Simulation summary

Compound; Space group; System; Method; Remark; Result
LiPdGaF6; P-31c; transition: Néel; r2SCAN linear response; -; "Weiss constant θ from linear-response Jij -32 K; magnon bandwidth from linear-response theory 8 meV; spin-wave speed c from linear-response exchange parameters 5.9 km s⁻¹"
MgCO3; P6_3/mmc; -; r2SCAN+rVV10; -; magnetic moment 0.00 μB per atom
NaCaV2Se4; P2/m; -; r2SCAN+rVV10; the magnetic order is undecided; magnetic moment 0.62 μB per atom
SrNi2Zn2; I4/mmm; -; r2SCAN meta-GGA; -; "calculated density 6.37 g/cm³; atomisation energy per atom 2.94 eV/atom; Fermi-level density of states 0.44 per eV per atom"